formula & space group & functional & remark & result \\
\hline
NaRhO$_{2}$(0001)/CuGaSe$_{2}$(101) heterostructure & - & r²SCAN+rVV10 with HSE06 band edges & - & barrier height for holes going from NaRhO$_{2}$ to CuGaSe$_{2}$ 0.214 eV; barrier height for electrons going from CuGaSe$_{2}$ to NaRhO$_{2}$ 2.10 eV \\
Cu3Au(111) on NbC(001) (rock salt structure) & - & r²SCAN+rVV10 & - & work of interfacial separation per unit area 2.11 J m⁻²; adhesion work (no more than twice the surface energy of the metal) 2.11 J m⁻²; equilibrium wetting angle θ$_{eq}$ 72.9 degrees; interfacial distance 2.29 Å \\
film of BaTiSi$_{3}$O$_{9}$(0001) on InGaO$_{3}$(10$\bar{1}$0), fit 2 & - & r²SCAN+rVV10 & - & interface separation energy 1.64 J m⁻²; d$_{min}$ (film–substrate) 1.65 Å; potential step due to the interface dipole 1.91 eV \\
P-6m2 NbN(10-10) on Cmcm LaRh(010) & - & r²SCAN+rVV10 & - & interface separation energy 2.18 J m⁻²; d$_{min}$ (film–substrate) 2.06 Å; work function of NbN minus that of LaRh 2.69 eV \\
BaPdS$_{2}$(110)/rhombohedral MoS$_{2}$(0001) heterostructure & - & r²SCAN+rVV10 with HSE06 band edges & - & barrier height for holes going from BaPdS$_{2}$ to MoS$_{2}$ 0.474 eV; barrier height for electrons going from MoS$_{2}$ to BaPdS$_{2}$ 0.266 eV \\
BAs(111)A/K$_{3}$P(0001) heterostructure, fit 4 & - & r²SCAN+rVV10 with HSE06 band edges & - & barrier height for holes going from BAs to K$_{3}$P -0.115 eV; barrier height for electrons going from K$_{3}$P to BAs 0.766 eV \\
film of Pt(111) on ZnO$_{2}$H$_{2}$(010) & - & r²SCAN+rVV10 & this method failed a lab check: work of separation & interface separation energy 1.38 J m⁻² \\
Pmn21 Cu2HgSiSe4(010) on Fd-3m Si(111) & - & r²SCAN+rVV10 with HSE06 band edges & - & barrier height for holes going from Cu$_{2}$HgSiSe$_{4}$ to Si -0.832 eV; barrier height for electrons going from Si to Cu$_{2}$HgSiSe$_{4}$ -0.908 eV \\
film of Cu(100) on HgCdTe$_{2}$(001) [zincblende (100)] & - & r²SCAN+rVV10 & this method failed a lab check: work of separation & interface separation energy 1.14 J m⁻² \\
Zr(10$\bar{1}$0) contact to 1L WSe$_{2}$ & - & r²SCAN+rVV10 with HSE06 band edges & the sheet didn't stay whole; this method failed a lab check: a barrier's change between two contacts, against spectra & n-type SBH 0.793 eV; p-type SBH 0.956 eV \\
orthorhombic ZrPdGe & Pnma & r2SCAN & - & volume per atom 17.1 Å³/atom \\
film of Sr$_{3}$GeO(010) on SrO(100) & - & r²SCAN+rVV10 & - & interface separation energy 0.877 J m⁻²; d$_{min}$ (film–substrate) 2.37 Å; potential step due to the interface dipole 0.942 eV \\
Pna21 ZnSiN2(010) on C2/c BiVO4(010) & - & r²SCAN+rVV10 with HSE06 band edges & - & barrier height for holes going from ZnSiN$_{2}$ to BiVO$_{4}$ 0.182 eV; barrier height for electrons going from BiVO$_{4}$ to ZnSiN$_{2}$ 1.92 eV \\
Sc(10$\bar{1}$0) contact to 1L MoS$_{2}$ & - & r²SCAN+rVV10 with HSE06 band edges & the sheet didn't stay whole; this method failed a lab check: a barrier's change between two contacts, against spectra & n-type SBH 0.858 eV; p-type SBH 1.22 eV \\
film of Si$_{3}$Ge(112) [diamond structure (110)] on GaP(110) & - & r²SCAN+rVV10 & - & interface separation energy 2.70 J m⁻²; d$_{min}$ (film–substrate) 2.28 Å; potential step due to the interface dipole 0.162 eV \\
film of SiS$_{2}$(010) on Sr$_{3}$Sn$_{2}$O$_{7}$(100), fit 2 & - & r²SCAN+rVV10 & - & interface separation energy 0.272 J m⁻²; d$_{min}$ (film–substrate) 3.26 Å; potential step due to the interface dipole -0.152 eV \\